DFT results

Task: estimate the r2SCAN on r2SCAN+rVV10 geometries result for a C atom (bonded to 2 H, C and S) of intact adsorbed HexSH on bare TiN(100) (coverage 0.86 per nm²).
Answer: Bader charge on C in the ground state -0.04 e

Task: estimate the B3LYP-D4/C-PCM with no outer waters result for aqueous [GaF2(H2O)4]⁺ (octahedral, singlet).
Answer: harmonic wavenumber of the highest-frequency mode 3802 cm⁻¹

Task: estimate the LAK on r2SCAN geometries result for an O atom (bonded to 3 In and 1 Zn; 2.95 Å from the defect) at interstitial H (charge +1; as a hydroxyl; nearest metals Zn at 2.5 Å, Ga at 2.7 Å, In at 2.8 Å, Zn at 2.9 Å and Zn at 3.0 Å) in a-InGaZnO4 at a low density of 5.53 g/cm³ (remark: such values missed their lab check; a learned potential made the glass).
Answer: nuclear quadrupole coupling constant C_Q of ¹⁷O -2.57 MHz

Q: What does HSE06 give for manganese hopping between interstitial positions in bixbyite In2O3 (path: the lowest for long-range travel, charge +3) (remark: depends on the cell's size; a rival form or path lies close; the supercell may bias an open shell's anisotropy; not checked against measurements)?
A: The dE_m/dε for in-plane biaxial strain, (001) plane (ε > 0 in tension, min. over orientations) is -65 meV/%, the highest slope of migration energy vs. tensile biaxial strain in the (001) plane among hop orientations is -48 meV/%, the lower limit over orientations of the slope of hopping barrier versus tensile strain, uniaxial loading along [110] is -40 meV/% and the maximum strain derivative of the migration barrier over orientations, uniaxial stress along [110] (tensile strain positive) is 7 meV/%.

Task: estimate the CCSD(T)//ωB97X-D3(BJ) result for the gas-phase dissociation RhCl3 → RhCl2 + Cl (remark: not checked against measurements; a ground state's spin is unsure).
Answer: BDE at 0 K 2.06 eV

Task: estimate the RPBE//r2SCAN+rVV10 result for the reaction benzotriazole → C6H4N3* + H* (by N-H scission) on clean Cu(111) (0.88 nm² supercell) (remark: r2SCAN+rVV10 missed its lab check on barriers).
Answer: surface reaction barrier starting from the adsorbed state 1.03 eV and TS energy relative to separated reactants 1.50 eV

Q: What does PBEsol give for wurtzite AlN alloyed with Mg and Si at 16.7% and 16.7% of the cation sites, respectively ((0001) film, equibiaxial strain -2%, one SQS realization, cell contents Al32Mg8Si8N48) (remark: not checked against measurements)?
A: The piezoelectrically stiffened longitudinal sound velocity along the c axis is 10.86 km/s.

Q: What does r²SCAN give for Pd5In3 in Pbam (r2SCAN structure, axes c < a < b)?
A: The ⟨vF⟩ is 5.67 ×10⁵ m/s.